At the r²SCAN+rVV10 level, trigonal ordered Cs1.5K0.5TeO3 [P-3m1] shows a cell volume per atom of 24.0 Å³/atom.
According to r2SCAN meta-GGA, tetragonal Rh9WTi2 [P4/mmm] has a cell volume per atom of 14.0 Å³/atom.
At the r2SCAN meta-GGA level, tetragonal Al2PtRh [P4/mmm] shows a cell volume per atom of 13.8 Å³/atom.
At the r²SCAN+rVV10 level, monoclinic AgSr2As2 [C2/m] shows a cell volume per atom of 26.4 Å³/atom.
At the r2SCAN meta-GGA level, CaAg2Au10 [Fmmm] shows a cell volume per atom of 19.1 Å³/atom.
According to r2SCAN meta-GGA, orthorhombic Mn4MgP2 [Cmmm] has a cell volume per atom of 14.9 Å³/atom.
According to r²SCAN+U, monoclinic Pu3Cs2O6 [C2/m] has a cell volume per atom of 21.3 Å³/atom.
According to r2SCAN meta-GGA, monoclinic ordered Ba2.5Sr0.5Pd2 [C2/m] has a cell volume per atom of 39.6 Å³/atom.